Calculated properties

| compound | system | functional | remark | result |
|---|---|---|---|---|
| a free-standing (110) film of 3 cation layers cut from non-polar orthorhombic (Pbcn) ZrO2 | indexed on a 5.0 × 5.6 × 5.2 Å cell, bare | r2SCAN+rVV10 | not checked against measurements; the Pbcn crystal isn't quite a minimum; it may have no barrier to the lower form; only metastable | average nearest-neighbour bond length in cation plane 1 counted inwards from the surface (mean of upper and lower faces) 2.092 angstrom; average nearest-neighbour bond length in cation plane 2 counted inwards from the surface (mean of upper and lower faces) 2.125 angstrom |
| slab model of the tetragonal HfO2 (112) surface (P42/nmc, free-standing, 8 cation layers) | hkl in the 3.6 × 3.6 × 5.2 Å cell setting, NH-for-O substitution at 3 per 36 Å² on each face | r2SCAN+rVV10 | not checked against measurements | average nearest-neighbour bond length in cation plane 1 counted inwards from the surface (mean of upper and lower faces) 2.133 angstrom; average nearest-neighbour bond length in cation plane 2 counted inwards from the surface (mean of upper and lower faces) 2.130 angstrom; average nearest-neighbour bond length in cation plane 3 counted inwards from the surface (mean of upper and lower faces) 2.151 angstrom; average nearest-neighbour bond length in cation plane 4 counted inwards from the surface (mean of upper and lower faces) 2.135 angstrom |
| Pca2_1 Hf0.5Zr0.5O2 (010) slab in vacuum (6 cation layers) | polar axis c, Hf and Zr in alternate planes, in-plane lattice relaxed, with areas as cut, bare | r2SCAN+rVV10 | not checked against measurements | average nearest-neighbour bond length in cation plane 1 counted inwards from the surface (mean of upper and lower faces) 2.080 angstrom; average nearest-neighbour bond length in cation plane 2 counted inwards from the surface (mean of upper and lower faces) 2.138 angstrom; average nearest-neighbour bond length in cation plane 3 counted inwards from the surface (mean of upper and lower faces) 2.146 angstrom |